DFT results

Calculations on Ni2BaGe2 in Pnma, #62 with DFT (r2SCAN) yield a minimum plasma frequency over all directions of 2.00 eV, a maximum directional plasma frequency ωp,max of 2.98 eV, a root mean square Fermi velocity of 3.40 10⁵ m/s, a ρ0λ of 34.6 10⁻¹⁶ Ω m², a ρ × λ (best axis) of 27.4 10⁻¹⁶ Ω m² and a product of bulk resistivity and mean free path along the least favourable axis of 43.1 10⁻¹⁶ Ω m².

Calculations on Tl3Sc5 in P63/mcm, #193 with DFT (PBEsol) yield a minimum plasma frequency over all directions of 1.51 eV, a maximum directional plasma frequency ωp,max of 1.71 eV, a root mean square Fermi velocity of 1.30 10⁵ m/s, a ρ0λ of 29.3 10⁻¹⁶ Ω m², a ρ × λ (best axis) of 25.7 10⁻¹⁶ Ω m² and a product of bulk resistivity and mean free path along the least favourable axis of 31.4 10⁻¹⁶ Ω m².

With DFT (r2SCAN), we obtain for Li2HfH4 in R-3m a minimum plasma frequency over all directions of 1.42 eV, a maximum directional plasma frequency ωp,max of 4.49 eV, a root mean square Fermi velocity of 6.53 10⁵ m/s, a ρ0λ of 23.6 10⁻¹⁶ Ω m², a ρ × λ (best axis) of 16.6 10⁻¹⁶ Ω m² and a product of bulk resistivity and mean free path along the least favourable axis of 150.0 10⁻¹⁶ Ω m².

Calculations on CaGeN in P4/nmm with r2SCAN+rVV10 yield a minimum plasma frequency over all directions of 1.76 eV, a maximum directional plasma frequency ωp,max of 6.73 eV, a root mean square Fermi velocity of 10.59 10⁵ m/s, a ρ0λ of 18.1 10⁻¹⁶ Ω m², a ρ × λ (best axis) of 12.8 10⁻¹⁶ Ω m² and a product of bulk resistivity and mean free path along the least favourable axis of 116.6 10⁻¹⁶ Ω m².

With DFT (PBEsol), we obtain for NaMo6S8 in R-3 a minimum plasma frequency over all directions of 1.77 eV, a maximum directional plasma frequency ωp,max of 1.99 eV, a root mean square Fermi velocity of 2.27 10⁵ m/s, a ρ0λ of 34.1 10⁻¹⁶ Ω m², a ρ × λ (best axis) of 30.3 10⁻¹⁶ Ω m² and a product of bulk resistivity and mean free path along the least favourable axis of 36.5 10⁻¹⁶ Ω m².

Calculations on Zr3CuTe6 in P21/m, #11 with DFT (PBEsol) yield a minimum plasma frequency over all directions of 0.71 eV, a maximum directional plasma frequency ωp,max of 2.70 eV, a root mean square Fermi velocity of 3.36 10⁵ m/s, a ρ0λ of 61.9 10⁻¹⁶ Ω m², a ρ × λ (best axis) of 25.5 10⁻¹⁶ Ω m² and a product of bulk resistivity and mean free path along the least favourable axis of 242.4 10⁻¹⁶ Ω m².

With DFT (r2SCAN), we obtain for MgPdH in P213 a minimum plasma frequency over all directions of 2.81 eV, a maximum directional plasma frequency ωp,max of 2.81 eV, a root mean square Fermi velocity of 5.75 10⁵ m/s, a ρ0λ of 40.0 10⁻¹⁶ Ω m², a ρ × λ (best axis) of 40.0 10⁻¹⁶ Ω m² and a product of bulk resistivity and mean free path along the least favourable axis of 40.0 10⁻¹⁶ Ω m².

Calculations on Th3C2N in P-3m1, #164 with DFT (r2SCAN) yield a minimum plasma frequency over all directions of 3.27 eV, a maximum directional plasma frequency ωp,max of 4.19 eV, a root mean square Fermi velocity of 6.42 10⁵ m/s, a ρ0λ of 21.3 10⁻¹⁶ Ω m², a ρ × λ (best axis) of 18.8 10⁻¹⁶ Ω m² and a product of bulk resistivity and mean free path along the least favourable axis of 29.0 10⁻¹⁶ Ω m².

Calculations on Mo3Ba2As3 in P-6m2, #187 with DFT (PBEsol) yield a minimum plasma frequency over all directions of 1.01 eV, a maximum directional plasma frequency ωp,max of 2.59 eV, a root mean square Fermi velocity of 4.26 10⁵ m/s, a ρ0λ of 74.9 10⁻¹⁶ Ω m², a ρ × λ (best axis) of 34.6 10⁻¹⁶ Ω m² and a product of bulk resistivity and mean free path along the least favourable axis of 180.2 10⁻¹⁶ Ω m².

Calculations on CrB-type nickel monoboride with DFT (r2SCAN) yield a minimum plasma frequency over all directions of 4.30 eV, a maximum directional plasma frequency ωp,max of 5.72 eV, a root mean square Fermi velocity of 5.47 10⁵ m/s, a ρ0λ of 10.9 10⁻¹⁶ Ω m², a ρ × λ (best axis) of 8.7 10⁻¹⁶ Ω m² and a product of bulk resistivity and mean free path along the least favourable axis of 14.3 10⁻¹⁶ Ω m².

With DFT (r2SCAN), we obtain for Sc3Dy2S6 in C2/m, #12 a minimum plasma frequency over all directions of 3.84 eV, a maximum directional plasma frequency ωp,max of 4.63 eV, a root mean square Fermi velocity of 5.86 10⁵ m/s, a ρ0λ of 16.6 10⁻¹⁶ Ω m², a ρ × λ (best axis) of 14.0 10⁻¹⁶ Ω m² and a product of bulk resistivity and mean free path along the least favourable axis of 20.0 10⁻¹⁶ Ω m².

Calculations on BeThGe in P63/mmc, #194 with r2SCAN+rVV10 yield a minimum plasma frequency over all directions of 2.76 eV, a maximum directional plasma frequency ωp,max of 3.26 eV, a root mean square Fermi velocity of 6.48 10⁵ m/s, a ρ0λ of 33.7 10⁻¹⁶ Ω m², a ρ × λ (best axis) of 31.0 10⁻¹⁶ Ω m² and a product of bulk resistivity and mean free path along the least favourable axis of 40.8 10⁻¹⁶ Ω m².

With r2SCAN+rVV10, we obtain for B19 CdAu a minimum plasma frequency over all directions of 8.71 eV, a maximum directional plasma frequency ωp,max of 9.30 eV, a root mean square Fermi velocity of 14.92 10⁵ m/s, a ρ0λ of 9.4 10⁻¹⁶ Ω m², a ρ × λ (best axis) of 8.8 10⁻¹⁶ Ω m² and a product of bulk resistivity and mean free path along the least favourable axis of 9.8 10⁻¹⁶ Ω m².

With DFT (r2SCAN), we obtain for USc2C3 in Immm a minimum plasma frequency over all directions of 0.48 eV, a maximum directional plasma frequency ωp,max of 0.89 eV, a root mean square Fermi velocity of 1.73 10⁵ m/s, a ρ0λ of 197.8 10⁻¹⁶ Ω m², a ρ × λ (best axis) of 114.4 10⁻¹⁶ Ω m² and a product of bulk resistivity and mean free path along the least favourable axis of 447.4 10⁻¹⁶ Ω m².

With DFT (r2SCAN), we obtain for Al2Zn2Ca in I4/mmm, #139 a minimum plasma frequency over all directions of 5.99 eV, a maximum directional plasma frequency ωp,max of 6.51 eV, a root mean square Fermi velocity of 9.40 10⁵ m/s, a ρ0λ of 11.8 10⁻¹⁶ Ω m², a ρ × λ (best axis) of 11.4 10⁻¹⁶ Ω m² and a product of bulk resistivity and mean free path along the least favourable axis of 12.7 10⁻¹⁶ Ω m².

Calculations on HgSrSi in Imma, #74 with DFT (r2SCAN) yield a minimum plasma frequency over all directions of 3.20 eV, a maximum directional plasma frequency ωp,max of 4.44 eV, a root mean square Fermi velocity of 6.51 10⁵ m/s, a ρ0λ of 21.7 10⁻¹⁶ Ω m², a ρ × λ (best axis) of 18.0 10⁻¹⁶ Ω m² and a product of bulk resistivity and mean free path along the least favourable axis of 31.6 10⁻¹⁶ Ω m².

With DFT (r2SCAN), we obtain for BeTiSi in P63/mmc, #194 a minimum plasma frequency over all directions of 3.07 eV, a maximum directional plasma frequency ωp,max of 3.79 eV, a root mean square Fermi velocity of 4.80 10⁵ m/s, a ρ0λ of 21.9 10⁻¹⁶ Ω m², a ρ × λ (best axis) of 17.4 10⁻¹⁶ Ω m² and a product of bulk resistivity and mean free path along the least favourable axis of 25.2 10⁻¹⁶ Ω m².

Calculations on MgBaGe2 in Pnma, #62 with DFT (PBEsol) yield a minimum plasma frequency over all directions of 2.05 eV, a maximum directional plasma frequency ωp,max of 2.69 eV, a root mean square Fermi velocity of 4.87 10⁵ m/s, a ρ0λ of 48.3 10⁻¹⁶ Ω m², a ρ × λ (best axis) of 37.2 10⁻¹⁶ Ω m² and a product of bulk resistivity and mean free path along the least favourable axis of 63.2 10⁻¹⁶ Ω m².

Calculations on SnCdNi3S2 in R-3m, #166 with DFT (r2SCAN) yield a minimum plasma frequency over all directions of 1.37 eV, a maximum directional plasma frequency ωp,max of 2.57 eV, a root mean square Fermi velocity of 2.67 10⁵ m/s, a ρ0λ of 30.4 10⁻¹⁶ Ω m², a ρ × λ (best axis) of 23.7 10⁻¹⁶ Ω m² and a product of bulk resistivity and mean free path along the least favourable axis of 71.1 10⁻¹⁶ Ω m².

Calculations on V2Nb in Fd-3m, #227 with DFT (PBE) yield a minimum plasma frequency over all directions of 3.14 eV, a maximum directional plasma frequency ωp,max of 3.14 eV, a root mean square Fermi velocity of 1.58 10⁵ m/s, a ρ0λ of 9.3 10⁻¹⁶ Ω m², a ρ × λ (best axis) of 9.3 10⁻¹⁶ Ω m² and a product of bulk resistivity and mean free path along the least favourable axis of 9.3 10⁻¹⁶ Ω m².

With DFT (r2SCAN), we obtain for Ga2Ti in Cmmm, #65 a minimum plasma frequency over all directions of 3.14 eV, a maximum directional plasma frequency ωp,max of 4.07 eV, a root mean square Fermi velocity of 4.88 10⁵ m/s, a ρ0λ of 17.7 10⁻¹⁶ Ω m², a ρ × λ (best axis) of 14.2 10⁻¹⁶ Ω m² and a product of bulk resistivity and mean free path along the least favourable axis of 25.6 10⁻¹⁶ Ω m².

Calculations on tetragonal BaNi2As2 in I4/mmm with DFT (r2SCAN) yield a minimum plasma frequency over all directions of 2.63 eV, a maximum directional plasma frequency ωp,max of 5.25 eV, a root mean square Fermi velocity of 4.78 10⁵ m/s, a ρ0λ of 11.7 10⁻¹⁶ Ω m², a ρ × λ (best axis) of 8.9 10⁻¹⁶ Ω m² and a product of bulk resistivity and mean free path along the least favourable axis of 31.3 10⁻¹⁶ Ω m².

Calculations on Zr2N in P42/mnm, #136 with DFT (r2SCAN) yield a minimum plasma frequency over all directions of 3.10 eV, a maximum directional plasma frequency ωp,max of 5.31 eV, a root mean square Fermi velocity of 4.81 10⁵ m/s, a ρ0λ of 15.3 10⁻¹⁶ Ω m², a ρ × λ (best axis) of 8.7 10⁻¹⁶ Ω m² and a product of bulk resistivity and mean free path along the least favourable axis of 24.6 10⁻¹⁶ Ω m².

Calculations on δ-tantalum(III) nitride with DFT (r2SCAN) yield a minimum plasma frequency over all directions of 10.51 eV, a maximum directional plasma frequency ωp,max of 10.51 eV, a root mean square Fermi velocity of 11.00 10⁵ m/s, a ρ0λ of 5.1 10⁻¹⁶ Ω m², a ρ × λ (best axis) of 5.1 10⁻¹⁶ Ω m² and a product of bulk resistivity and mean free path along the least favourable axis of 5.1 10⁻¹⁶ Ω m².

With DFT (r2SCAN), we obtain for BiMn2Sb in P-6m2, #187 a minimum plasma frequency over all directions of 4.21 eV, a maximum directional plasma frequency ωp,max of 4.58 eV, a root mean square Fermi velocity of 6.58 10⁵ m/s, a ρ0λ of 18.0 10⁻¹⁶ Ω m², a ρ × λ (best axis) of 17.7 10⁻¹⁶ Ω m² and a product of bulk resistivity and mean free path along the least favourable axis of 18.7 10⁻¹⁶ Ω m².

With DFT (PBEsol), we obtain for NbBiS2 in P63/mmc, #194 a minimum plasma frequency over all directions of 1.79 eV, a maximum directional plasma frequency ωp,max of 5.97 eV, a root mean square Fermi velocity of 10.04 10⁵ m/s, a ρ0λ of 21.8 10⁻¹⁶ Ω m², a ρ × λ (best axis) of 15.9 10⁻¹⁶ Ω m² and a product of bulk resistivity and mean free path along the least favourable axis of 88.3 10⁻¹⁶ Ω m².

Calculations on Ir5Mg2B2As in P4/mbm, #127 with DFT (r2SCAN) yield a minimum plasma frequency over all directions of 2.96 eV, a maximum directional plasma frequency ωp,max of 5.85 eV, a root mean square Fermi velocity of 5.58 10⁵ m/s, a ρ0λ of 17.5 10⁻¹⁶ Ω m², a ρ × λ (best axis) of 9.2 10⁻¹⁶ Ω m² and a product of bulk resistivity and mean free path along the least favourable axis of 31.9 10⁻¹⁶ Ω m².

Calculations on InPd3Li3Ge5 in Pbam, #55 with DFT (r2SCAN) yield a minimum plasma frequency over all directions of 2.00 eV, a maximum directional plasma frequency ωp,max of 3.01 eV, a root mean square Fermi velocity of 4.21 10⁵ m/s, a ρ0λ of 33.8 10⁻¹⁶ Ω m², a ρ × λ (best axis) of 28.0 10⁻¹⁶ Ω m² and a product of bulk resistivity and mean free path along the least favourable axis of 49.8 10⁻¹⁶ Ω m².

Calculations on NaSc4Se5 in R3m with r2SCAN+rVV10 yield a minimum plasma frequency over all directions of 1.12 eV, a maximum directional plasma frequency ωp,max of 3.36 eV, a root mean square Fermi velocity of 3.41 10⁵ m/s, a ρ0λ of 23.8 10⁻¹⁶ Ω m², a ρ × λ (best axis) of 17.2 10⁻¹⁶ Ω m² and a product of bulk resistivity and mean free path along the least favourable axis of 102.1 10⁻¹⁶ Ω m².

Calculations on Cu2AcSi2 in I4/mmm, #139 with r2SCAN+rVV10 yield a minimum plasma frequency over all directions of 5.05 eV, a maximum directional plasma frequency ωp,max of 5.18 eV, a root mean square Fermi velocity of 7.86 10⁵ m/s, a ρ0λ of 15.2 10⁻¹⁶ Ω m², a ρ × λ (best axis) of 13.8 10⁻¹⁶ Ω m² and a product of bulk resistivity and mean free path along the least favourable axis of 16.1 10⁻¹⁶ Ω m².

With DFT (PBE), we obtain for GaPdCu2 in F-43m, #216 a minimum plasma frequency over all directions of 8.26 eV, a maximum directional plasma frequency ωp,max of 8.26 eV, a root mean square Fermi velocity of 10.16 10⁵ m/s, a ρ0λ of 7.3 10⁻¹⁶ Ω m², a ρ × λ (best axis) of 7.3 10⁻¹⁶ Ω m² and a product of bulk resistivity and mean free path along the least favourable axis of 7.3 10⁻¹⁶ Ω m².

With DFT (r2SCAN), we obtain for SrMgIn8 in P4/m a minimum plasma frequency over all directions of 5.30 eV, a maximum directional plasma frequency ωp,max of 5.93 eV, a root mean square Fermi velocity of 8.16 10⁵ m/s, a ρ0λ of 14.2 10⁻¹⁶ Ω m², a ρ × λ (best axis) of 12.7 10⁻¹⁶ Ω m² and a product of bulk resistivity and mean free path along the least favourable axis of 15.0 10⁻¹⁶ Ω m².